NbWGe2Si2 [P4mm], V_Nb⁰ center, 24-atom cell, from the pure elements | MS-B86bl (remark: doubtful: it includes the strain energy of another functional's geometry) | defect formation energy 4.24 eV
InGa3AlP3As2 [C222] | SG4 | energy of formation -0.29 eV per atom
CsCl-type thorium monoselenide(110) surface, 5.1 Å film | TASK (remark: doubtful) | density of states within about 0.2 eV of the Fermi level 0.471 states/eV per atom
CdHg3Zn2S6 [P3m1], V_S⁰ center (site 6 of 6), 36-atom cell, from the pure elements | r2SCAN+SOC (remark: doubtful: it includes the strain energy of another functional's geometry) | defect formation energy 2.29 eV
Cd2SeTe [P4/nmm] | r2SCAN | volume 25.7 Å³ per atom
PdSiSe3 [C2/m] | rev-vdW-DF2 | onset of strong absorption (10 per μm) 1.502 eV | reflectance at 589 nm 41.66 % | refractive index at 589 nm 4.268 | extinction coefficient at 589 nm 1.229 | refractive index at 193 nm 1.892 | extinction coefficient at 193 nm 1.869
TiV13Co2 [Cm], close pair | r2SCAN | shortest distance between the two Ti atoms 2.685 Å
Cd2SnGeP3As [P1] | r2SCAN+rVV10 (remark: doubtful: it includes the strain energy of another functional's geometry) | energy of formation -0.14 eV per atom